With r2SCAN+D3(BJ), we obtain for chalcopyrite ZnGeAs₂ (+2.4% biaxial strain parallel to (110)) an energy difference ΔE with respect to the unstrained lattice of 12.11 meV/atom and a direction-averaged in-plane stress σip (positive for tension) of 3.533 GPa.

Calculations on CsAuF₆ [R3̄m, #166] (+1% biaxial strain parallel to (0001)) with r2SCAN+SOC yield an energy difference ΔE with respect to the unstrained lattice of 0.433 meV/atom and a direction-averaged in-plane stress σip (positive for tension) of 0.363 GPa.

Calculations on karelianite (V₂O₃) (-2% biaxial strain parallel to (101̄0)) with r2SCAN meta-GGA (remark: doubtful) yield an energy difference ΔE with respect to the unstrained lattice of 2.876 meV/atom and a direction-averaged in-plane stress σip (positive for tension) of -4.095 GPa.

With LAK, we obtain for TeO₃ [R3̄c, #167] (+1.2% biaxial strain parallel to (0001)) an energy difference ΔE with respect to the unstrained lattice of 1.001 meV/atom and a direction-averaged in-plane stress σip (positive for tension) of 1.784 GPa.

Calculations on Y₄Te₃S₄ [C2/m, #12] (shear strain of +3.6% between the [100] and [010] directions) with DFT (PBEsol) yield an energy difference ΔE with respect to the unstrained lattice of 2.795 meV/atom and a shearing stress of 0.931 GPa.

With DFT (PBEsol), we obtain for Cd₅ZnSSe₅ [R3, #146] (-0.5% biaxial strain parallel to (0001)) an energy difference ΔE with respect to the unstrained lattice of 0.383 meV/atom and a direction-averaged in-plane stress σip (positive for tension) of -0.464 GPa.

Calculations on NiSnO3 [R-3] (-2.25% uniaxial strain along [11-20]) with rigid-ion Morse (force field) yield an energy difference ΔE with respect to the unstrained lattice of 3.997 meV/atom and an axial stress under uniaxial loading (tensile positive) of -5.041 GPa.

Calculations on PtNi₃ [R3̄m, #166] (shear strain of +1.5% between the [11̄00] and [0001] directions) with HSE06 hybrid DFT (remark: doubtful) yield an energy difference ΔE with respect to the unstrained lattice of -13.79 meV/atom and a shearing stress of 0.754 GPa.

Calculations on AgAlO2 [P63/mmc] (+1.5% biaxial strain in the (11-20) plane) with r2SCAN meta-GGA yield an energy difference ΔE with respect to the unstrained lattice of 6.533 meV/atom and a direction-averaged in-plane stress σip (positive for tension) of 6.148 GPa.

With r2SCAN meta-GGA, we obtain for ordered Hf₀.₇₅Zr₀.₂₅O₂ [P4̄m2, #115] (-2.25% biaxial strain parallel to (100)) an energy difference ΔE with respect to the unstrained lattice of 11.43 meV/atom and a direction-averaged in-plane stress σip (positive for tension) of -7.644 GPa.

With MS-PBEl, we obtain for ordered PbS₀.₅Se₀.₂₅Te₀.₂₅ [P4mm, #99] (+3% [100] uniaxial strain) an energy difference ΔE with respect to the unstrained lattice of 4.365 meV/atom and an axial stress under uniaxial loading (tensile positive) of 1.538 GPa.

Calculations on Cd8S6SeTe [R3m] (+1% uniaxial strain along [0001]) with PET-OMAD-S (machine-learned potential) yield an energy difference ΔE with respect to the unstrained lattice of 0.539 meV/atom and an axial stress under uniaxial loading (tensile positive) of 0.655 GPa.

With HSEsol, we obtain for Mg₂La₂Pd [I4/mmm, #139] (+1.5% biaxial strain parallel to (001)) an energy difference ΔE with respect to the unstrained lattice of 1.911 meV/atom and a direction-averaged in-plane stress σip (positive for tension) of 0.682 GPa.

Calculations on D019 Ni₃In (+4.5% biaxial strain parallel to (112̄0), zero out-of-plane strain) with PET-OMat-S (machine-learned potential) yield an energy difference ΔE with respect to the unstrained lattice of 51.12 meV/atom and a direction-averaged in-plane stress σip (positive for tension) of 12.33 GPa.

Calculations on BeO [P42/mnm] (+2% uniaxial strain along [110], other dimensions held) with DFT (PBEsol) yield an energy difference ΔE with respect to the unstrained lattice of 3.281 meV/atom and an axial stress under uniaxial loading (tensile positive) of 7.294 GPa.

With DFT (PBEsol), we obtain for MgGeP₂ [P4̄m2, #115] (-1.5% [100] uniaxial strain) an energy difference ΔE with respect to the unstrained lattice of 1.669 meV/atom and an axial stress under uniaxial loading (tensile positive) of -1.640 GPa.